Calculated properties

At the r2SCAN-D4/SMD//B3LYP-D4 level, Cd–Se bond cleavage in Cd(OH)(H₂O)₂-SeH (a cluster model of CdSe) by H₃PO₄ in aqueous solution (1 M etchant, +3 explicit H2O, direct reaction, no adduct formed) (remark: this method missed its lab check; the change with temperature is unreliable; the metal has fewer neighbors than in many solids, so may react far more easily than its film; the metal may hold too few waters; ωB97M-V's barriers on metals are below measured ones) shows a log10(k_Eyring/s⁻¹) per bond at 80 °C with 1 mol/L etchant of 5.8 and a log10(k_Eyring/s⁻¹) per bond at 160 °C with 1 mol/L etchant of 7.4.